First-principles data

ωB97M-V/SMD//B3LYP-D4 with no outer waters gives the aqueous conversion of [Co(C2H3O2)2(H2O)4] (octahedral, quartet, ligand bound by 2 carboxyl O) to [Co(C2H3O2)2(H2O)3] (octahedral, quartet, ligand bound by 3 carboxyl O) (balanced by liquid water; ligand, in any protonation state: acetate) (remark: not checked against measurements) a standard Gibbs energy change at 25 °C of -5.1 kJ/mol.
PBE0-D3(BJ)/SMD//B3LYP-D4 with no outer waters gives the aqueous conversion of [As(HPO4)(OH)4]⁻ (trigonal bipyramidal, singlet, ligand bound by 1 phosphoryl O, protonated at phosphoryl O) to [AsO(HPO4)(OH)2]⁻ (tetrahedral, singlet, ligand bound by 1 phosphoryl O, protonated at phosphoryl O) (balanced by liquid water; ligand, in any protonation state: phosphate) (remark: not checked against measurements) a standard Gibbs energy change at 25 °C of -5.3 kJ/mol.
ωB97M-V/SMD//B3LYP-D4 with no outer waters gives the aqueous conversion of [WO3(H3SiO4)]⁻ (tetrahedral, singlet, ligand bound by 1 O, protonated at O ×3) to [WO2(H3SiO4)(OH)2(H2O)]⁻ (octahedral, singlet, ligand bound by 1 O, protonated at O ×3) (balanced by liquid water; ligand, in any protonation state: silicate) (remark: not checked against measurements) a standard Gibbs energy change at 25 °C of 22.2 kJ/mol.
PBE0-D3(BJ)/SMD//B3LYP-D4 with no outer waters predicts that the aqueous conversion of [Co(SO4)(H2O)5]⁺ (octahedral, singlet, ligand bound by 1 sulfuryl O) to [Co(SO4)(H2O)4]⁺ (octahedral, singlet, ligand bound by 2 sulfuryl O) (balanced by liquid water; ligand, in any protonation state: sulfate) (remark: not checked against measurements) has a standard Gibbs energy change at 25 °C of 2.8 kJ/mol.
ωB97M-V/SMD//B3LYP-D4 with no outer waters predicts that the aqueous conversion of [Ag(NO3)(H2O)3] (distorted tetrahedral, singlet, ligand bound by 1 O) to [Ag(NO3)(H2O)2] (seesaw, singlet, ligand bound by 2 O) (balanced by liquid water; ligand, in any protonation state: nitrate) (remark: not checked against measurements) has a standard Gibbs energy change at 25 °C of -9.4 kJ/mol.
r²SCAN-D4/SMD//B3LYP-D4 with no outer waters predicts that the aqueous conversion of [VO2(C3H2O4)(H2O)]⁻ (distorted trigonal bipyramidal, singlet, ligand bound by 2 carboxyl O) to [VO2(C3H3O4)(OH)]⁻ (tetrahedral, singlet, ligand bound by 1 carboxyl O, protonated at carboxyl O) (balanced by liquid water; ligand, in any protonation state: malonate) (remark: not checked against measurements) has a standard Gibbs energy change at 25 °C of -1.0 kJ/mol.
ωB97M-V/SMD//B3LYP-D4 with no outer waters predicts that the aqueous conversion of [TaO(C3H2O4)(OH)2(H2O)]⁻ (distorted octahedral, singlet, ligand bound by 2 carboxyl O) to [TaO(C3H2O4)(OH)2]⁻ (square pyramidal, singlet, ligand bound by 2 carboxyl O) (balanced by liquid water; ligand, in any protonation state: malonate) (remark: not checked against measurements) has a standard Gibbs energy change at 25 °C of 13.4 kJ/mol.
LC-ωPBE-D3(BJ)/SMD//B3LYP-D4 with no outer waters gives the aqueous conversion of [CeBr(H2O)8]²⁺ (tricapped trigonal prismatic, doublet) to [CeBr(H2O)7]²⁺ (dodecahedral, doublet) (stoichiometry completed with H₂O(l)) (remark: not checked against measurements) a standard Gibbs energy change at 25 °C of -2.1 kJ/mol.
ωB97M-V/SMD//B3LYP-D4 with no outer waters predicts that the aqueous conversion of [Ba(C4H4O6)(H2O)7] (distorted bicapped square antiprismatic, singlet, ligand bound by 2 alcohol OH and 1 carboxyl O, protonated at coordinated alcohol O ×2) to [Ba(C4H4O6)(H2O)5] (dodecahedral, singlet, ligand bound by 2 alcohol OH and 1 carboxyl O, protonated at coordinated alcohol O ×2) (balanced by liquid water; ligand, in any protonation state: L-tartrate) (remark: not checked against measurements) has a standard Gibbs energy change at 25 °C of -20.3 kJ/mol.
LC-ωPBE-D3(BJ)/SMD//B3LYP-D4 with no outer waters predicts that the aqueous conversion of [Al(C5H7O2)(OH)(H2O)3]⁺ (octahedral, singlet, ligand bound by 2 carbonyl O) to [Al(C5H7O2)(OH)(H2O)2]⁺ (trigonal bipyramidal, singlet, ligand bound by 2 carbonyl O) (balanced by liquid water; ligand, in any protonation state: acetylacetonate) (remark: not checked against measurements) has a standard Gibbs energy change at 25 °C of 7.9 kJ/mol.
ωB97M-V/SMD//B3LYP-D4 with no outer waters predicts that the aqueous conversion of [Zr(C2H3O2)2(OH)2(H2O)] (distorted pentagonal bipyramidal, singlet, ligand bound by 4 carboxyl O) to [Zr(C2H3O2)2(OH)2(H2O)2] (octahedral, singlet, ligand bound by 2 carboxyl O) (balanced by liquid water; ligand, in any protonation state: acetate) (remark: not checked against measurements) has a standard Gibbs energy change at 25 °C of 12.4 kJ/mol.
LC-ωPBE-D3(BJ)/SMD//B3LYP-D4 with no outer waters predicts that the aqueous conversion of [SnF(OH)(H2O)2] (seesaw, singlet) to [SnF(OH)] (bent, singlet) (stoichiometry completed with H₂O(l)) (remark: not checked against measurements) has a standard Gibbs energy change at 25 °C of 7.2 kJ/mol.
ωB97M-V/SMD//B3LYP-D4 with no outer waters gives the aqueous conversion of [Sn(C5H7O2)(H2O)2]⁺ (distorted seesaw, singlet, ligand bound by 2 carbonyl O) to [Sn(C5H7O2)(H2O)3]⁺ (square pyramidal, singlet, ligand bound by 2 carbonyl O) (balanced by liquid water; ligand, in any protonation state: acetylacetonate) (remark: not checked against measurements) a standard Gibbs energy change at 25 °C of 15.9 kJ/mol.
ωB97M-V/SMD//B3LYP-D4 with 12 explicit outer waters and a learned potential's vibrations predicts that the aqueous conversion of [MoO2(C2H3O2)(C2H4O2)(OH)(H2O)] (octahedral, singlet, ligand bound by 2 carboxyl O, protonated at carboxyl O) to [MoO2(C2H3O2)(C2H4O2)(OH)] (octahedral, singlet, ligand bound by 3 carboxyl O, protonated at carboxyl O) (balanced by liquid water; ligand, in any protonation state: acetate) (remark: not checked against measurements; unsure by about 10 kJ/mol) has a standard Gibbs energy change at 25 °C of 25.0 kJ/mol.
ωB97M-V/SMD//B3LYP-D4 with 12 explicit outer waters and a learned potential's vibrations predicts that the aqueous conversion of [Zn(C2H7NO)2(H2O)2]²⁺ (octahedral, singlet, ligand bound by 2 alcohol OH and 2 amine N, protonated at coordinated alcohol O ×2) to [Zn(C2H7NO)2(H2O)3]²⁺ (octahedral, singlet, ligand bound by 1 alcohol OH and 2 amine N, protonated at alcohol O and coordinated alcohol O) (balanced by liquid water; ligand, in any protonation state: ethanolamine) (remark: not checked against measurements; unsure by about 10 kJ/mol) has a standard Gibbs energy change at 25 °C of 1.0 kJ/mol.
LC-ωPBE-D3(BJ)/SMD//B3LYP-D4 with no outer waters predicts that the aqueous conversion of [Co(C2O4)(H2O)4] (octahedral, quartet, ligand bound by 2 carboxyl O) to [Co(C2O4)(H2O)3] (trigonal bipyramidal, quartet, ligand bound by 2 carboxyl O) (balanced by liquid water; ligand, in any protonation state: oxalate) (remark: not checked against measurements) has a standard Gibbs energy change at 25 °C of 17.6 kJ/mol.
PBE0-D3(BJ)/SMD//B3LYP-D4 with no outer waters predicts that the aqueous conversion of [Zr(C2O4)2(H2O)4] (square antiprismatic, singlet, ligand bound by 4 carboxyl O) to [Zr(C2O4)2(H2O)3] (capped octahedral, singlet, ligand bound by 4 carboxyl O) (balanced by liquid water; ligand, in any protonation state: oxalate) (remark: not checked against measurements) has a standard Gibbs energy change at 25 °C of 3.8 kJ/mol.
r²SCAN-D4/SMD//B3LYP-D4 with no outer waters predicts that the aqueous conversion of [MoO(O2)2(H2O)2] (distorted pentagonal bipyramidal, singlet, ligand bound by 4 O) to [MoO(O2)2(H2O)] (pentagonal pyramidal, singlet, ligand bound by 4 O) (balanced by liquid water; ligand, in any protonation state: peroxide) (remark: not checked against measurements) has a standard Gibbs energy change at 25 °C of 8.5 kJ/mol.
r²SCAN-D4/SMD//B3LYP-D4 with no outer waters predicts that the aqueous conversion of [VOCl(OH)(H2O)3]⁺ (distorted octahedral, singlet) to [VOCl(OH)(H2O)2]⁺ (square pyramidal, singlet) (stoichiometry completed with H₂O(l)) (remark: not checked against measurements) has a standard Gibbs energy change at 25 °C of 21.5 kJ/mol.
LC-ωPBE-D3(BJ)/SMD//B3LYP-D4 with no outer waters gives the aqueous conversion of [Co(C2H6O7P2)(H2O)4]⁺ (octahedral, singlet, ligand bound by 2 phosphoryl O, protonated at alcohol O and phosphoryl O ×2) to [Co(C2H6O7P2)(H2O)5]⁺ (octahedral, singlet, ligand bound by 1 phosphoryl O, protonated at alcohol O and phosphoryl O ×2) (balanced by liquid water; ligand, in any protonation state: 1-hydroxyethane-1,1-diphosphonate) (remark: not checked against measurements) a standard Gibbs energy change at 25 °C of 32.0 kJ/mol.
LC-ωPBE-D3(BJ)/SMD//B3LYP-D4 with no outer waters gives the aqueous conversion of [Ce(HO2)2(OH)(H2O)4] (roughly square antiprismatic, doublet, ligand bound by 2 O and 1 OH, protonated at O and coordinated O) to [Ce(HO2)2(OH)(H2O)2] (pentagonal bipyramidal, doublet, ligand bound by 2 O and 2 OH, protonated at coordinated O ×2) (balanced by liquid water; ligand, in any protonation state: peroxide) (remark: not checked against measurements) a standard Gibbs energy change at 25 °C of -32.5 kJ/mol.
r²SCAN-D4/SMD//B3LYP-D4 with no outer waters predicts that the aqueous conversion of [Cd(C2H3O2)(H2O)6]⁺ (pentagonal bipyramidal, singlet, ligand bound by 1 carboxyl O) to [Cd(C2H3O2)(H2O)4]⁺ (octahedral, singlet, ligand bound by 2 carboxyl O) (balanced by liquid water; ligand, in any protonation state: acetate) (remark: not checked against measurements) has a standard Gibbs energy change at 25 °C of -12.2 kJ/mol.
r²SCAN-D4/SMD//B3LYP-D4 with no outer waters predicts that the aqueous conversion of [MoO3(C2H3O2)]⁻ (tetrahedral, singlet, ligand bound by 1 carboxyl O) to [MoO2(C2H3O2)(OH)2(H2O)]⁻ (octahedral, singlet, ligand bound by 1 carboxyl O) (balanced by liquid water; ligand, in any protonation state: acetate) (remark: not checked against measurements) has a standard Gibbs energy change at 25 °C of 8.5 kJ/mol.
LC-ωPBE-D3(BJ)/SMD//B3LYP-D4 with no outer waters predicts that the aqueous conversion of [Fe(C3H5NO2S)(H2O)3]⁺ (octahedral, sextet, ligand bound by 1 amine N, 1 carboxyl O and 1 thiol S) to [Fe(C3H5NO2S)(H2O)4]⁺ (octahedral, sextet, ligand bound by 1 carboxyl O and 1 thiol S) (balanced by liquid water; ligand, in any protonation state: L-cysteinate) (remark: not checked against measurements; a ligand is largely a radical, so the oxidation state is only formal) has a standard Gibbs energy change at 25 °C of 30.2 kJ/mol.